compound & symmetry & system & functional & formation energy [eV/atom] \\
\hline
La3 Mo1 O6 & P-1 & - & DFT-r2SCAN & -3.23 \\
beta-NaFeO2-type lithium indium diselenide & - & - & r2SCAN+rVV10 & -1.03 \\
P4 Ru3 & Pbam & - & r2SCAN+rVV10 & -0.52 \\
Ga2 Hf1 O5 & P2_1/c & - & DFT-r2SCAN & -2.69 \\
BeGa2Te2 & I-4m2 & - & r2SCAN+rVV10 & -0.12 \\
Cr1 Ga2 Hf6 Mn3 N2 & Imma & - & DFT-r2SCAN & -0.81 \\
Fe4 Mo1 Re7 & R3m & - & DFT-r2SCAN & 0.17 \\
Ga1 Mg1 O4 Y1 & P-1 & - & DFT-r2SCAN & -2.98 \\
S5 Sc2 Zn2 & Cc & - & r2SCAN+rVV10 & -1.64 \\
In2 Mg2 Ru1 & Pn-3m & - & DFT-r2SCAN & -0.16 \\
Ca1 Cu1 Mn2 O12 Tc4 & Immm & - & r2SCAN+U & -1.90 \\
HfWO4 & I-4m2 & - & DFT-r2SCAN & -2.70 \\
Hg1 Mn5 & C2/m & - & DFT-r2SCAN & 0.02 \\
In7Ge3 & P-3m1 & - & DFT-PBEsol & 0.05 \\
Ge2 La1 Sc1 & Pnma & no spin & DFT-r2SCAN & -0.87 \\
thallium gallium diselenide & I-4m2 & - & r2SCAN+rVV10 & -0.63 \\